Computed values

Formula	Symmetry	Method	Conduction-band effective mass [m_e]
BaMgS$_2$	P2$_1$/c, no. 14	r²SCAN+rVV10	0.98
Cs$_3$CaF$_7$	Cm, no. 8	DFT-r2SCAN	23.00
Rb4Ni3F10	I4/mmm	r²SCAN+U	4.30
C$_8$H$_{14}$Cl$_4$CuN$_4$S$_2$	P-1, no. 2	r²SCAN+rVV10	8.30
Rb$_4$CaPu$_3$O$_{12}$	Im-3m, no. 229	DFT-r2SCAN	3.30
Sr$_2$P$_7$I	P2$_1$3, no. 198	r²SCAN+rVV10	3.60
Ba$_3$SrCa$_2$Mo$_2$O$_{12}$	P-4m2, no. 115	DFT-r2SCAN	1.00
K$_3$CdMn$_2$F$_9$	P-3m1, no. 164	r²SCAN+U	0.56
WOI$_3$	P4$_2$/mnm, no. 136	r²SCAN+U+rVV10	0.93
CsK$_2$Mg$_2$F$_7$	I4/mmm, no. 139	DFT-r2SCAN	0.60
C$_{16}$H$_{11}$BrCl$_2$O$_2$	P-1, no. 2	r²SCAN+rVV10	5.50
Sr$_3$SiAs$_4$	Pnma, no. 62	r²SCAN+rVV10	1.40
TlBi$_2$ScO$_6$	R3, no. 146	DFT-r2SCAN	1.60
strontium indium sulfide	Cccm, no. 66	r²SCAN+rVV10	0.31
CaMgB$_{12}$	P4/mmm, no. 123	DFT-r2SCAN	0.30
half-Heusler TbPdBi	-	r²SCAN+rVV10	0.48
potassium trithiostannate	P-1, no. 2	r²SCAN+rVV10	0.50
vacancy-ordered double perovskite Cs2WCl6	Fm-3m	r²SCAN+U+rVV10	14.00
half-Heusler HoNiBi	-	DFT-r2SCAN	0.59
Ag$_2$Cu$_2$TeO$_6$	C2/m, no. 12	DFT-r2SCAN	8.40
Cu(BF4)F	C2/c	DFT-r2SCAN	18.00
Ba5Ta4O15	P-3m1	DFT-r2SCAN	1.40
NdEr$_3$S$_6$	P2$_1$/m, no. 11	DFT-r2SCAN	0.70
KTb(C2O4)(SO4)·H2O	P21/c	r²SCAN+rVV10	3.90